1. methylated a-SiO2 representing SiOCH, with surface densities of 2.8 nm⁻² for Si-CH3 and 1.4 nm⁻² for OH, reaction O-H* + SiMe3(NMe2) → O-SiMe3* + HNMe2 (SiMe3(NMe2) = (dimethylamino)trimethylsilane), A = 1.45 nm², P = 10 Pa: transition-state theory on ωB97M-V//r²SCAN+rVV10 (remark: not checked against measurements; one patch of a glass that a learned potential made; the slab may have a lower form) −kB d ln k_des/d(1/T) of the gaseous product at 250 °C 0.34 eV, log10[k_des(product) (s⁻¹)] at 250 °C 12.4